Simulation summary

When Mg2RhAg (Fm-3m) is calculated with DFT (PBEsol), the magnetic moment is 0.0 μB/atom.

When Li5Nb5WO18 (P1) (gap: HSE06, wavelength: 546, thickness: 500) is calculated with r²SCAN with independent particles and HSE06's gap, at long wavelengths, the long-wave refractive index by independent particles is 2.05 and the long-wave birefringence by independent particles is 0.246.